First-principles data

[r²SCAN] tetragonal ScRuSn (I4/mmm, #139): mean Bader effective charge QB of Sc = 1.55 e, mean Bader effective charge QB of Ru = -1.05 e, mean Bader effective charge QB of Sn = -0.50 e
[r²SCAN] tetragonal ZrCu2Zn9 (I4_1/amd, #141): mean Bader effective charge QB of Zr = 1.51 e, mean Bader effective charge QB of Cu = -0.33 e, mean Bader effective charge QB of Zn = -0.09 e
[r²SCAN] tetragonal VPd12Cu3 (P4/mmm, #123): mean Bader effective charge QB of V = 1.31 e, mean Bader effective charge QB of Pd = -0.18 e, mean Bader effective charge QB of Cu = 0.30 e
[r2SCAN+rVV10] trigonal Zr3TeI7 (P3m1, #156): mean Bader effective charge QB of Zr = 1.67 e, mean Bader effective charge QB of Te = -0.94 e, mean Bader effective charge QB of I = -0.58 e
[r²SCAN] AgPS2 (R-3): mean Bader effective charge QB of Ag = 0.48 e, mean Bader effective charge QB of P = 0.83 e, mean Bader effective charge QB of S = -0.66 e
[r2SCAN+rVV10] monoclinic KPuGeSe4 (P2_1, #4): mean Bader effective charge QB of K = 0.84 e, mean Bader effective charge QB of Pu = 1.76 e, mean Bader effective charge QB of Ge = 1.00 e, mean Bader effective charge QB of Se = -0.90 e
[r2SCAN+rVV10] monoclinic In3Te2Se2 (C2/m, #12): mean Bader effective charge QB of In = 0.96 e, mean Bader effective charge QB of Te = -0.57 e, mean Bader effective charge QB of Se = -0.87 e
[r²SCAN] orthorhombic Y3Rh2Ge3 (Cmcm, #63): mean Bader effective charge QB of Y = 1.68 e, mean Bader effective charge QB of Rh = -1.22 e, mean Bader effective charge QB of Ge = -0.87 e
[r²SCAN] tetragonal Pd5SnSe (P4/mmm, #123): mean Bader effective charge QB of Pd = -0.13 e, mean Bader effective charge QB of Sn = 0.88 e, mean Bader effective charge QB of Se = -0.22 e
[r²SCAN] Nb3W2Mo2 (R-3m): mean Bader effective charge QB of Nb = 0.55 e, mean Bader effective charge QB of W = -0.54 e, mean Bader effective charge QB of Mo = -0.28 e
[r²SCAN] orthorhombic Nb3GeB (Cmcm, #63): mean Bader effective charge QB of Nb = 0.98 e, mean Bader effective charge QB of Ge = -1.31 e, mean Bader effective charge QB of B = -1.63 e
[r²SCAN] tetragonal Fe3Rh12Zn (P4/mmm, #123): mean Bader effective charge QB of Fe = 0.79 e, mean Bader effective charge QB of Rh = -0.24 e, mean Bader effective charge QB of Zn = 0.53 e
[r²SCAN] tetragonal SrSc2In3 (P4/mmm, #123): mean Bader effective charge QB of Sr = 1.24 e, mean Bader effective charge QB of Sc = 1.36 e, mean Bader effective charge QB of In = -1.32 e
[r2SCAN+rVV10] monoclinic Ba6As2NS (P2_1/c, #14): mean Bader effective charge QB of Ba = 1.20 e, mean Bader effective charge QB of As = -1.92 e, mean Bader effective charge QB of N = -1.87 e, mean Bader effective charge QB of S = -1.50 e
[r²SCAN] rhombohedral Rh4Ir2Pd (R-3m, #166): mean Bader effective charge QB of Rh = 0.04 e, mean Bader effective charge QB of Ir = -0.05 e, mean Bader effective charge QB of Pd = -0.07 e
[r²SCAN] TiPd4Pt (Cmmm): mean Bader effective charge QB of Ti = 1.65 e, mean Bader effective charge QB of Pd = -0.24 e, mean Bader effective charge QB of Pt = -0.69 e
[r²SCAN] hexagonal MgO (P6_3/mmc, #194): mean Bader effective charge QB of Mg = 1.74 e, mean Bader effective charge QB of O = -1.74 e
[r²SCAN] tetragonal Ti4MnFe3 (P4/mmm, #123): mean Bader effective charge QB of Ti = 1.26 e, mean Bader effective charge QB of Mn = -1.13 e, mean Bader effective charge QB of Fe = -1.31 e
[r2SCAN+rVV10] orthorhombic CuHgTeCl (Pbam, #55): mean Bader effective charge QB of Cu = 0.36 e, mean Bader effective charge QB of Hg = 0.36 e, mean Bader effective charge QB of Te = -0.07 e, mean Bader effective charge QB of Cl = -0.65 e
[r²SCAN] rhombohedral K2MgZn3F12 (R-3m, #166): mean Bader effective charge QB of K = 0.94 e, mean Bader effective charge QB of Mg = 1.79 e, mean Bader effective charge QB of Zn = 1.69 e, mean Bader effective charge QB of F = -0.73 e
[r²SCAN] tetragonal YIr3P (I4mm, #107): mean Bader effective charge QB of Y = 1.84 e, mean Bader effective charge QB of Ir = -0.62 e, mean Bader effective charge QB of P = 0.03 e
[r²SCAN] orthorhombic CaNiRu (Imma, #74): mean Bader effective charge QB of Ca = 1.29 e, mean Bader effective charge QB of Ni = -0.49 e, mean Bader effective charge QB of Ru = -0.80 e
[r²SCAN] rhombohedral Fe3Ni2 (R-3m, #166): mean Bader effective charge QB of Fe = 0.15 e, mean Bader effective charge QB of Ni = -0.22 e
[r²SCAN] monoclinic La4PdC (C2/c, #15): mean Bader effective charge QB of La = 0.96 e, mean Bader effective charge QB of Pd = -1.85 e, mean Bader effective charge QB of C = -1.98 e
[r2SCAN+rVV10] hexagonal MgSe (P6_3/m, #176): mean Bader effective charge QB of Mg = 1.66 e, mean Bader effective charge QB of Se = -1.66 e
[r²SCAN] rhombohedral Y3Pd8Cu (R3m, #160): mean Bader effective charge QB of Y = 1.75 e, mean Bader effective charge QB of Pd = -0.64 e, mean Bader effective charge QB of Cu = -0.12 e
[r²SCAN] rhombohedral LaFeNi2 (R-3m, #166): mean Bader effective charge QB of La = 1.41 e, mean Bader effective charge QB of Fe = 0.02 e, mean Bader effective charge QB of Ni = -0.71 e
[r²SCAN] Y3Ag8 (C2/m): mean Bader effective charge QB of Y = 1.69 e, mean Bader effective charge QB of Ag = -0.63 e
[r²SCAN] monoclinic Sc2CoGeSi (C2/m, #12): mean Bader effective charge QB of Sc = 1.53 e, mean Bader effective charge QB of Co = -0.80 e, mean Bader effective charge QB of Ge = -1.58 e, mean Bader effective charge QB of Si = -0.67 e
[r²SCAN] orthorhombic La2Cu3Ge5 (Ibam, #72): mean Bader effective charge QB of La = 1.54 e, mean Bader effective charge QB of Cu = -0.25 e, mean Bader effective charge QB of Ge = -0.47 e
[r2SCAN+U] monoclinic FeP4O12 (C2/c, #15): mean Bader effective charge QB of Fe = 2.13 e, mean Bader effective charge QB of P = 3.88 e, mean Bader effective charge QB of O = -1.47 e
[r²SCAN] MgIrGa4 (Pmma): mean Bader effective charge QB of Mg = 1.59 e, mean Bader effective charge QB of Ir = -1.66 e, mean Bader effective charge QB of Ga = 0.02 e